Calculated properties

YSiGe (P-6m2), P-6m2 order with 100% unlike pairs; AM05 (remark: doubtful: it includes the strain energy of another functional's geometry); total energy with respect to the P6/mmm-ordered phase 5.934 meV/atom